Simulation summary

LiBaSb [P63/mmc] was studied in r2SCAN+rVV10, where its density of states effective mass for electrons equals 1.1 mₑ, its effective density of states in the conduction band at 300 K equals 3e+19 cm^-3, its energy separation to the next conduction band equals 0.37 eV, its hole effective mass equals 0.43 mₑ, its hole density-of-states effective mass equals 0.60 mₑ and its effective density of states in the valence band at 300 K equals 1.2e+19 cm^-3.

Within r2SCAN+U+rVV10, MnHBr4 [P-1] is found to have a density of states effective mass for electrons of 5.0 mₑ, an effective density of states in the conduction band at 300 K of 2.8e+20 cm^-3, an E(next same-spin CB) − E(lowest CB) of 2.63 eV, a hole effective mass of 2.3 mₑ, a hole density-of-states effective mass of 2.0 mₑ and an effective density of states in the valence band at 300 K of 7.3e+19 cm^-3.

Within r2SCAN+rVV10, monoclinic Na2 Sc2 Te6 Th1 [C2/m] is found to have a density of states effective mass for electrons of 1.7 mₑ, an effective density of states in the conduction band at 300 K of 5.5e+19 cm^-3, an energy separation to the next conduction band of 0.05 eV, a hole effective mass of 0.58 mₑ, a hole density-of-states effective mass of 0.98 mₑ and an effective density of states in the valence band at 300 K of 2.4e+19 cm^-3.

orthorhombic C18H12ClCu2N4O2 [Ama2] was studied in r2SCAN+rVV10, where its density of states effective mass for electrons equals 18 mₑ, its effective density of states in the conduction band at 300 K equals 1.9e+21 cm^-3, its E(next same-spin CB) − E(lowest CB) equals 0.00 eV, its E_CBM(opposite spin) − E_CBM equals 0.40 eV, its hole effective mass equals 12 mₑ and its hole density-of-states effective mass equals 5.0 mₑ.